First-principles data

Compound & Space group & System & Method & Remark & Result \\
\hline
beta-Si$_{3}$N$_{4}$ & - & substitutional antimony on the nitrogen site (SbN), at the N site with 3 Si neighbors (average distance 1.74 Å), spin moment 0 μB in the +2 charge state and 1 μB in the +1 charge state, with the +2 charge state in a metastable structure & DD-r²SCAN & it has rearranged away from the named sites; one charge is never the lowest (negative U); such values missed their lab check & classical (Franck-Condon) emission energy for radiative electron capture at charge +2 3.31 eV; vertical absorption energy for exciting an electron from the defect at charge +1 to the conduction band 5.89 eV; vertical emission energy for radiative capture of a hole by the defect in charge state +1 1.06 eV; Franck-Condon photoionization energy for hole release from charge +2 3.64 eV \\
bilayer of MoSSe (S-Mo-Se from the bottom) midway between AbA BaB and AbA CbC stacking & - & stacking listed bottom to top, anions in uppercase & optB86b-vdW & not checked against measurements & electrostatic potential jump from the vacuum below to the vacuum above 1395.4 mV \\
SiO$_{2}$ (amorphous, dried, strained and exposed Si, free OH: 1.4/nm²) & - & O atom (in C4H10O3P; bonded to P; accepting an H bond from O) of reacted BuPO3H2 (split into C4H10O3P (on Si) and H (on O)), θ = 0.69 nm⁻² & PBEsol ΔSCF on r²SCAN+rVV10 geometries & its lab check passed, but had no case like this; one small patch, and a learned potential made the glass; the surface is metastable, as it has a lower form; other products may be lower & O 1s core-electron binding energy (CEBE) from the adsorbate-free substrate's vacuum level on a scale anchored to one measured line 537.20 eV; O 1s chemical shift referenced to the substrate's own O 1s line -0.98 eV \\
amorphous phase of In-Ga-Zn-O with 4:2:3 cation stoichiometry & - & O atom (bonded to 1 In and 2 Ga at 1.88 to 2.11 Å), quenched sample no. 5, free of defects & r²SCAN with semicore states & such values missed their lab check; a learned potential made the glass & oxygen-17 quadrupolar coupling C_Q 4.57 MHz \\
amorphous In-Ga-Zn oxide (In:Ga:Zn = 1:4:1) & - & Ga atom (bonded to 4 O; 3.81 Å from the defect) at an O vacancy holding two H (charge +2; as one H on metal and a hydroxyl; the missing O was bonded to 3 Ga; nearest metals Ga at 1.8 Å, Ga at 2.4 Å, Ga at 2.8 Å, Ga at 2.9 Å and Ga at 3.1 Å) & LAK on r²SCAN geometries & such values missed their lab check; a learned potential made the glass & quadrupole interaction constant C_Q of the ⁷¹Ga nucleus 23.0 MHz \\
amorphous In-Ga-Zn oxide (In:Ga:Zn = 2:2:1) & - & In atom (with a share of the trapped electrons; neighbours O at 2.10, 2.15, 2.21 and 2.53 Å; nearest metal In at 2.83 Å; 4.74 Å from the defect) at interstitial H (charge -1; as a hydroxyl; nearest metals Ga at 2.4 Å, In at 2.6 Å, In at 2.7 Å, In at 3.2 Å and In at 3.2 Å) & LAK ΔSCF on r²SCAN geometries & not checked against measurements; a learned potential made the glass; metals trap two of the electrons, and in HSE06 such forms are almost never as stable as charge +1; includes a lasting rearrangement of the glass; without the cell's charged background, about 0.2 eV higher per unit of positive charge & In 3d XPS binding energy shift vs. the mean over In atoms in the defect-free film -0.57 eV \\
rutile TiO$_{2}$ codoped with 1 Ca_Ti and 2 Ta_Ti per 8 f.u. & - & lowest-energy arrangement identified, zero stress, space group Cm (No. 8), axes of the ideal rutile cell with a ≤ b & LDA & not checked against measurements; undoped rutile TiO2 comes out much too soft; includes local shifts around the defects & average polar displacement of Ti along a 0.066 angstrom; average polar shift of Ti in the b direction 0.066 angstrom; polar displacement parallel to c averaged over titanium sites 0.044 angstrom \\
the reaction MoF6* → MoF5* + F* on Mo(110) precovered with 5.3 NH per nm² & - & 1.12 nm² cell & rev-vdW-DF2 & the layer rearranges into a higher form than its reference, and a lower one may exist; DFT didn't follow the whole path; the saddle is mainly another motion than the bond's breaking & transition-state Mo–F bond length for the bond being broken 2.02 angstrom; ν$_{imag}$ of the transition state (magnitude, slab frozen) 79 cm^-1; net atomic Bader charges summed over the adsorbate in the transition state -1.47 e; E$_{ZPE}$(TS) − E$_{ZPE}$(IS) 0.00 eV \\
a-In-Ga-O (cation ratio In:Ga = 3:1) & - & O atom (neighbours Ga at 1.91 Å (which has 5 O), Ga at 1.92 Å (5 O), In at 2.13 Å (5 O); H at 2.28 Å; 2.28 Å from the defect) at interstitial H (charge -1; as H on metal; nearest metals In at 1.7 Å, Ga at 2.3 Å, In at 3.0 Å, Ga at 3.2 Å and Ga at 3.2 Å) & r²SCAN ΔSCF & not checked against measurements; a learned potential made the glass; the structure isn't a minimum in HSE06; usually not the lowest form at this charge; includes a lasting rearrangement of the glass; without the cell's charged background, about 0.2 eV higher per unit of positive charge & O 1s XPS binding energy shift vs. the mean over O atoms in the defect-free film 0.34 eV \\
180° domain wall on the (21$\bar{3}$0) plane in wurtzite ZnS & - & kinked IDB*, kink spacing 2½ cells, migrating by kink motion & r²SCAN+rVV10 & - & avg. Zn bond length, mid-domain 2.326 angstrom; d$_{mean}$(Zn) at the domain wall 2.324 angstrom; mean bond length of Zn at the moving wall's transition state 2.319 angstrom \\
amorphous InGaZnO$_{4}$ surface with an OH density of 6.9 nm⁻² & - & reaction O-AlEt2* + H2O → O-AlEt(OH)* + C2H6 (co-reactant's ligand exchange; following O-H* + AlEt3 → O-AlEt2* + C2H6; the grafted Al is bonded to one O and one OH of the surface), periodic surface cell, 1.16 nm² & rev-vdW-DF2//r²SCAN+rVV10 & not checked against measurements; one patch of a glass that a learned potential made; the reference surface relaxed to a lower form & binding energy before reaction (negative if bound) -0.68 eV; energy change on going from the separated reactants to the separated products -0.85 eV; reaction energy at the most stable site found, from separated reactants to separated products -1.79 eV; energy of the adsorbed products relative to the separated reactants, before desorption -1.01 eV; product desorption energy 0.16 eV \\
model of the native oxide film on cobalt, wurtzite CoO(0001) with bridging OH at a surface density of 5.7 nm⁻² & - & reaction [C2H3O2]* + MoO2Cl2 → Cl* + [C2H3O2]MoO2Cl* at a full inhibitor layer of acetic acid (bound by AcOH + OH* → C2H3O2* + H2O; 5.7 per nm²), simulation cell cross-section 1.40 nm² & optB88-vdW//r²SCAN+rVV10 & not checked against measurements; from a constrained structure, not a true saddle; this method nearly closes the oxide's gap & energy of the transition state with respect to the separated reactants -0.56 eV \\
pristine Pt(111) & - & H2 adsorbed, A = 1.07 nm², P = 10 Pa & transition-state theory on r²SCAN+rVV10 & its electronic state is in doubt & base-10 logarithm of the equilibrium fractional coverage of the intact adsorbate at 250 °C, without reactions -5.9 \\
gas-phase dissociative ionization e⁻ + TiMe4 → TiMe3⁺ + CH3 + 2 e⁻ & - & - & r²SCAN-D4//ωB97X-D3(BJ) & not checked against measurements & thermochemical threshold at 0 K 9.45 eV \\
monoclinic HfO2 & P21/c & N on O's site next to interstitial F, charge -1, spin 1/2, on the O site with 3 Hf at a mean 2.08 Å, about C1 symmetry, nucleus: O with 3 Hf at 2.04 to 2.09 Å, 2.44 Å from the atom with the most spin & r²SCAN on HSE06 geometries & this charge is never the stable one; in a test radical the isotropic part was over 25% off the all-electron value & isotropic hyperfine interaction with the oxygen-17 nucleus -36.1 MHz; anisotropic ¹⁷O hyperfine coupling constant b (A∥ = a + 2b) -12.6 MHz \\
amorphous In-Ga-Zn oxide (In:Ga:Zn = 1:1:2) & - & O atom (bonded to 2 In and 2 Zn; 2.96 Å from the defect) at an O vacancy holding two H (charge +2; as one H on metal and a hydroxyl; the missing O was bonded to 1 In, 1 Ga and 2 Zn; nearest metals In at 2.0 Å, Zn at 2.2 Å, Zn at 2.4 Å, Ga at 2.6 Å and Zn at 3.5 Å) & r²SCAN & such values missed their lab check; a learned potential made the glass; includes a lasting rearrangement of the glass & oxygen-17 quadrupolar coupling C_Q -2.95 MHz; quadrupolar asymmetry 0.58 \\
gas-phase reaction V(NMe2)4 + NH3 → V(NH2)(NMe2)3 + HNMe2 & - & - & transition-state theory on PBE0-D3(BJ) & not checked against measurements; the barrier from the reactants' complex may be much higher & log10(k′/s⁻¹), with k′ the pseudo-first-order rate constant at 100 Pa co-reactant and 200 °C -5.8; log10(k′/s⁻¹), with k′ the pseudo-first-order rate constant at 100 Pa co-reactant and 300 °C -4.3; log10(k′/s⁻¹), with k′ the pseudo-first-order rate constant at 100 Pa co-reactant and 400 °C -3.3 \\
Si(100)(2×1)-H, one H atop each dimer atom & - & etch step (*Si)SiCl3 → *SiCl + SiCl2(g) (SiCl2 leaving; once the site has reacted with 2 HCl), 1.18 nm^2 surface supercell & r²SCAN+rVV10 & this method missed its lab check on desorption & E$_{rxn}$ to the isolated products 1.93 eV; E$_{des}$ of the gaseous product 0.39 eV \\
Si0.5Ge0.5(100)-(2×1), with one H on each dimer atom & - & reaction Si-H* + SiH4 → Si-SiH3* + H2, 1.22 nm² cell & rev-vdW-DF2//r²SCAN+rVV10 & not checked against measurements; one random arrangement of the alloy; other bonds change too & reaction energy from the separated reactants to the adsorbed products -0.24 eV; ΔE$_{r}$ for non-interacting reactants going to non-interacting products -0.21 eV; by-product desorption energy 0.03 eV \\
4H-SiC & P6$_{3}$mc, hexagonal & substitutional chromium on the silicon site (CrSi), 4H polytype, charge 0, spin 1, on the quasi-cubic site of Si, about C3v symmetry, nucleus: C with 3 Si at 1.88 Å and 1 Cr at 1.97 Å, 1.97 Å from the atom with the most spin & HSE06 & - & A$_{iso}$(¹³C) -23.3 MHz; anisotropic ¹³C HFC A$_{aniso}$ (A∥ = A$_{iso}$ + 2A_aniso) -1.10 MHz; Voronoi atomic spin population ρ -0.057 electrons; s-orbital spin population in the atom's PAW sphere -0.008 electrons; PAW-sphere p spin population of the atom -0.045 electrons \\
AlN(10$\bar{1}$0) slab with a single H adsorbed on every top-layer N and a single NH$_{2}$ on every top-layer Al & - & band of the N-C stretch of CH3 bonded to N (the 3rd highest in wavenumber of 3 such; 2 modes per cell) at the reacting site after the step N-H* + Hf(NEtMe)4 → N-Hf(NEtMe)3* + HNEtMe, supercell cross-section 0.9 nm² & rev-vdW-DF2 & not checked against measurements; the product may have lower forms & IR intensity per cell from the dynamic dipole normal to the surface 5.0 km/mol \\
CF$_{3}$OCH$_{3}$ → CF$_{3}$OCH$_{2}$ + H (gas phase) & - & parent molecule: methyl trifluoromethyl ether & B2GP-PLYP-D3(BJ)//ωB97X-D3(BJ) & not checked against measurements & bond strength (BDE, 0 K) 4.19 eV \\
gas-phase reaction CoI(CO)4 → Co(CO)4 + I & - & - & PBE0-D3(BJ) & - & bond dissociation energy at 298 K (as an enthalpy) 150.1 kJ mol⁻¹; molar reaction entropy Δ_rS_m at 298 K and 1 bar 143 J/(mol K) \\
gaseous SiH3(OEt) & - & name: ethoxysilane & ωB97X-D3(BJ) & - & largest ∠H–Si–O 111 degrees \\
alpha-Ga$_{2}$O$_{3}$ & R$\bar{3}$c, rhombohedral & substitutional tungsten on the gallium site (WGa) & DD-RSH-CAM & - & highest thermodynamically stable charge state 3 e; lowest value of q among the stable charge states 0.00 e \\
rock-salt MgO with 1 Be for Mg in 16 formula units & - & (001) film clamped to the lattice of TiN, space group Cm, pseudocubic axes a ≤ b, single domain at 0 K and fixed strain & LDA & the same calculation in r2SCAN+rVV10 missed its lab check; r2SCAN+rVV10 misses the rise in permittivity seen in real (Be,Mg)O films & smallest eigenvalue of the static dielectric tensor 9.40; intermediate principal component of the diagonalized static dielectric tensor 10.2; largest principal static dielectric constant 10.7 \\
amorphous phase of In-Ga-Zn-O with 4:1:1 cation stoichiometry & - & In atom (bonded to 5 O at 2.07 to 2.37 Å), quenched sample no. 2, free of defects & HSE06 on r²SCAN geometries & such values missed their lab check, which had only other elements; a learned potential made the glass & quadrupole coupling constant C_Q of ¹¹⁵In 246 MHz \\
amorphous In-Ga-Zn oxide (In:Ga:Zn = 1:2:1) & - & O atom (bonded to 1 In and 2 Ga at 1.84 to 2.18 Å), defect-free, quenched sample 2 & r²SCAN & such values missed their lab check; a learned potential made the glass & oxygen-17 quadrupolar coupling C_Q 4.92 MHz; quadrupolar asymmetry 0.85 \\
amorphous In-Ga-Zn oxide (In:Ga:Zn = 1:3:6) & - & Zn atom (bonded to 5 O; 3.66 Å from the defect) at interstitial H (charge -1; as H on metal; nearest metals Zn at 1.7 Å, Zn at 1.7 Å, Ga at 2.6 Å, Zn at 2.7 Å and Ga at 3.0 Å) & r²SCAN & such values missed their lab check; a learned potential made the glass; usually not the lowest form at this charge & ⁶⁷Zn quadrupolar coupling constant C_Q -20.6 MHz; quadrupolar asymmetry 0.34 \\
the Σ53 (950)[001] symmetric tilt grain boundary in fcc Cu & - & - & r²SCAN & - & largest cavity radius, center to nearest nucleus 2.03 angstrom \\
Al(CH$_{3}$CH(CH$_{2}$)CH$_{3}$)3* → Al(CH$_{3}$CH(CH$_{2}$)CH$_{3}$)2* + CH$_{3}$CH(CH$_{2}$)CH$_{3}$* on the Al/Sc-terminated Al$_{3}$Sc(111) surface & - & - & RPBE//rev-vdW-DF2 & the reactant is unbound in this method, so this means little & E$_{a}$ from the adsorbed reactant 0.31 eV \\
the reaction CH2C(C)C* → CHC(C)C* + H* on Ru(10-15) & - & - & rev-vdW-DF2 & not checked against measurements & reaction energy at infinite separation of the adsorbed species 0.63 eV \\